Relaxed structures from a DFT study of Mg on C's site next to S on C's site in C (Fd-3m)

They can include metastable forms, forms that only their symmetry keeps from distorting, and reference structures, such as a clean host or a free molecule. Many lattices were held, and may come from another functional. Learned potentials proposed many of the starting structures, and made any amorphous part.

A supercell with the defect (214 C, 1 Mg and 1 S atoms, charge -1, net moment 1 μB), relaxed in HSE06:
216
Lattice="0 0 10.6793 0 -10.6793 0 10.6793 0 0" pbc="T T T"
C 4.002 -10.242 0.445
C 2.235 -8.452 0.447
C 5.773 -8.469 0.43
C 4.009 -6.674 0.44
C 7.58 -6.659 0.432
C 0.494 -6.628 0.439
C 2.239 -4.884 0.444
C 5.784 -4.897 0.44
C 9.352 -4.89 0.446
C 3.996 -3.128 0.444
C 7.562 -3.125 0.446
C 5.744 -1.383 0.436
C 0.48 -10.237 0.479
C 0.451 -3.122 0.451
C 9.345 -1.374 0.477
C 2.232 -1.34 0.451
C 7.413 -10.484 0.597
C 9.6 -8.276 0.623
C 3.121 -9.348 1.336
C 1.356 -7.557 1.342
C 4.902 -7.571 1.328
C 3.123 -5.784 1.334
C 6.681 -5.79 1.329
C 10.253 -5.765 1.341
C 1.344 -4.004 1.339
C 4.894 -4.013 1.334
C 8.458 -4.009 1.336
C 3.115 -2.233 1.338
C 6.668 -2.247 1.34
C 4.88 -0.463 1.338
C 6.63 -9.422 1.381
C 10.296 -9.322 1.386
C 8.534 -7.508 1.391
C 10.238 -2.246 1.354
C 8.436 -0.507 1.384
C 1.358 -0.45 1.358
C 2.24 -10.238 2.24
C 9.35 -10.241 2.235
C 4.009 -8.459 2.225
C 7.58 -8.467 2.24
C 2.238 -6.672 2.227
C 5.794 -6.683 2.216
C 0.456 -4.887 2.23
C 4.01 -4.899 2.223
C 7.569 -4.897 2.226
C 2.227 -3.116 2.228
C 5.782 -3.127 2.226
C 9.348 -3.129 2.238
C 0.451 -1.34 2.236
C 3.999 -1.345 2.229
C 5.749 -10.252 2.26
C 0.494 -8.461 2.271
C 9.361 -6.631 2.268
C 7.571 -1.384 2.268
C 4.878 -9.354 3.131
C 8.464 -9.354 3.122
C 1.364 -9.343 3.143
C 3.123 -7.565 3.115
C 6.681 -7.57 3.109
C 10.253 -7.558 3.134
C 1.343 -5.783 3.116
C 4.9 -5.79 3.109
C 8.464 -5.764 3.135
C 3.117 -4.008 3.115
C 6.674 -4.012 3.114
C 10.24 -4.006 3.123
C 8.453 -2.253 3.14
C 1.337 -2.227 3.12
C 4.893 -2.233 3.115
C 3.117 -0.451 3.122
C 6.67 -0.464 3.131
C 10.237 -0.448 3.122
C 0.452 -10.236 4.012
C 3.996 -10.238 4.014
C 7.564 -10.243 4.007
C 2.239 -8.455 4.015
C 5.784 -8.459 4.002
C 9.352 -8.453 4.009
C 0.456 -6.669 4.012
C 4.01 -6.676 4
C 7.569 -6.673 4.002
C 2.228 -4.894 4.005
C 5.786 -4.9 3.999
C 9.348 -4.884 4.015
C 0.447 -3.115 4.009
C 4.004 -3.118 4.004
C 7.565 -3.13 4.013
C 2.224 -1.338 4.009
C 5.779 -1.346 4.009
C 9.345 -1.343 4.011
C 3.114 -9.345 4.896
C 6.672 -9.349 4.889
C 10.239 -9.344 4.895
C 1.344 -7.56 4.895
C 4.894 -7.565 4.886
C 8.458 -7.563 4.89
C 3.117 -5.784 4.891
C 6.674 -5.785 4.887
C 10.24 -5.776 4.893
C 1.336 -4.004 4.896
C 4.894 -4.008 4.891
C 8.455 -4.006 4.893
C 3.113 -2.227 4.896
C 6.67 -2.234 4.892
C 10.235 -2.227 4.898
C 4.886 -0.451 4.891
C 8.453 -0.452 4.893
C 1.334 -0.447 4.899
C 2.227 -10.233 5.782
C 5.769 -10.238 5.767
C 9.343 -10.235 5.781
C 3.996 -8.455 5.771
C 7.562 -8.453 5.774
C 0.451 -8.448 5.777
C 2.227 -6.671 5.783
C 5.782 -6.673 5.772
C 9.348 -6.661 5.77
C 0.447 -4.89 5.784
C 4.004 -4.895 5.781
C 7.565 -4.886 5.769
C 2.223 -3.114 5.785
C 5.78 -3.118 5.781
C 9.343 -3.123 5.776
C 0.442 -1.335 5.787
C 3.999 -1.338 5.784
C 7.558 -1.344 5.775
C 4.869 -9.344 6.646
C 8.453 -5.759 6.646
C 1.346 -9.341 6.663
C 8.454 -9.345 6.661
C 3.115 -7.561 6.666
C 6.668 -7.559 6.652
C 10.238 -7.545 6.653
C 1.337 -5.779 6.672
C 4.893 -5.784 6.666
C 3.113 -4.004 6.672
C 6.67 -4.007 6.665
C 10.235 -4.001 6.671
C 1.33 -2.223 6.676
C 4.887 -2.228 6.671
C 8.452 -2.243 6.656
C 6.655 -0.451 6.651
C 3.109 -0.447 6.674
C 10.228 -0.443 6.67
C 0.459 -10.224 7.541
C 7.532 -10.247 7.527
C 5.744 -8.463 7.516
C 9.345 -8.422 7.525
C 7.571 -6.631 7.515
C 9.324 -1.36 7.539
C 3.998 -10.236 7.557
C 2.232 -8.448 7.559
C 0.451 -6.663 7.56
C 3.999 -6.67 7.554
C 2.224 -4.89 7.561
C 5.779 -4.89 7.553
C 9.345 -4.888 7.556
C 0.442 -3.112 7.564
C 3.999 -3.115 7.561
C 7.558 -3.124 7.555
C 2.22 -1.334 7.565
C 5.775 -1.341 7.558
C 3.114 -9.345 8.449
C 6.63 -9.33 8.392
C 10.305 -9.265 8.378
C 4.88 -7.562 8.436
C 1.358 -7.541 8.449
C 8.436 -7.515 8.392
C 3.117 -5.777 8.448
C 6.67 -5.768 8.435
C 4.886 -4.008 8.448
C 8.453 -4.006 8.447
C 6.655 -2.248 8.448
C 8.359 -0.549 8.35
C 4.888 -0.449 8.45
C 10.237 -5.777 8.451
C 1.334 -4 8.452
C 3.109 -2.225 8.452
C 10.228 -2.229 8.456
C 1.334 -0.441 8.458
C 7.413 -8.302 9.095
C 2.229 -10.234 9.344
C 5.781 -10.242 9.337
C 4.002 -8.454 9.337
C 0.48 -8.42 9.341
C 2.24 -6.659 9.34
C 9.35 -6.664 9.338
C 5.749 -6.639 9.327
C 0.452 -4.887 9.343
C 3.996 -4.885 9.34
C 7.564 -4.892 9.335
C 2.227 -3.117 9.345
C 5.769 -3.132 9.34
C 9.343 -3.118 9.343
C 7.532 -1.372 9.332
C 3.997 -1.342 9.342
C 0.459 -1.358 9.354
S 9.296 -10.105 9.473
C 4.889 -9.354 10.225
C 1.344 -9.343 10.235
C 3.121 -7.563 10.231
C 6.63 -7.518 10.157
C 1.364 -5.756 10.235
C 4.878 -5.768 10.224
C 8.464 -5.777 10.225
C 3.114 -4.003 10.233
C 6.672 -4.01 10.23
C 10.239 -4.004 10.235
C 4.869 -2.253 10.234
C 1.346 -2.236 10.237
C 8.454 -2.238 10.233
C 6.63 -0.507 10.249
C 3.114 -0.45 10.233
C 10.296 -7.513 10.256
C 10.305 -0.521 10.314
Mg 8.031 -8.901 10.677
